When monoclinic Cs₂Ti₂Sb₂O in C2/m, No. 12 is calculated with DFT (r2SCAN), the crystallographic density D_x is 4.54 g/cm^3, the energy relative to competing phases is 72 meV/atom, the E_coh is 3.82 eV atom⁻¹ and the total DOS at the Fermi energy is 0.50 per eV per atom.
We ran DFT (r2SCAN) on cubic Rh₂TiGa in Fm3̄m, No. 225 and found that its atomic volume is 14 Å3/atom.
We ran DFT (r2SCAN) on cubic CaMn₇O₁₂ and found that its crystallographic density D_x is 5.14 g/cm^3, its energy relative to competing phases is -10 meV/atom, its E_coh is 5.17 eV atom⁻¹ and its total DOS at the Fermi energy is 0.13 per eV per atom.
When NaScF4 in P3 is calculated with DFT (r2SCAN), the shear modulus G is 48.1 GPa and the elastic modulus (E) is 123 GPa.
We ran DFT-PBE on hexagonal CePtIn in P6̄2m, No. 189 and found that its calculated bandgap energy is 0.0 eV. In experiments on it, the band gap is 0 eV (a metal, no gap).
When tetragonal HgAu₂Se₂ in P4₁2₁2, No. 92 is calculated with r²SCAN+rVV10 (remark: the crystal is unstable), the exothermicity of the O₂ uptake reaction is 2.56 eV per molecule.
When Mn2Fe2Ge in Cmcm is calculated with DFT (r2SCAN), the enthalpy of formation is -0.1 eV atom⁻¹.
When KFe(CN)3 in R3m is calculated with DFT (r2SCAN), the crystallographic density D_x is 2.33 g/cm^3, the energy relative to competing phases is 66 meV/atom and the E_coh is 5.50 eV atom⁻¹.
When Eu2ZnSi3 in P6/mmm is calculated with DFT (r2SCAN), the maximum local moment m_max is 6.80 μ_B, the J_s is 0.00 T, the abs(P(E_F)) is 0.0 % and the ferromagnetic stabilization energy relative to the lowest competing magnetic order is -2 meV per magnetic atom.
We ran an optimally tuned hybrid (PBE-based) on chalcopyrite CuAlS₂ in I4̄2d, No. 122 and found that its optimally tuned short-range exact-exchange fraction is 26.0 % and its Wannier spread Ω of the orbital used for tuning is 2.83 Å².
When HoRh in Pm-3m is calculated with DFT-PBE, the enthalpy of formation is -0.9 eV atom⁻¹. Experiment gives HoRh (Pm-3m) a formation enthalpy of -174 kJ/mol (298 K, high temperature calorimetry).
We ran DFT (r2SCAN) on monoclinic Y₂Ru₂BeB₃ in Pc, No. 7 and found that its B-p PDOS at E_F is 0.129 per eV per atom of any kind.